* manganese hexafluorotitanate (Fm-3m, cubic): HSE06 theoretical band-gap energy 3.60 eV
* BaFeCoP2 (C2): HISS mean density of states in a window of roughly ±0.4 eV centred on EF 0.261 states/eV per atom
* Cu2ZnGeS4 (Ama2), -1.5% biaxial strain in the (100) plane: GGA-PBEsol mean density of states in a window of roughly ±0.4 eV centred on EF 0.319 states/eV per atom, strain energy per atom 2.517 meV per atom, mean in-plane normal stress in the tension-positive convention -1.352 GPa
* Fe14AlSi (Cmmm, orthorhombic): WC mean density of states in a window of roughly ±0.4 eV centred on EF 1.003 states/eV per atom, near-EF spin polarization 14.16 %, maximum local spin moment 2.196 μB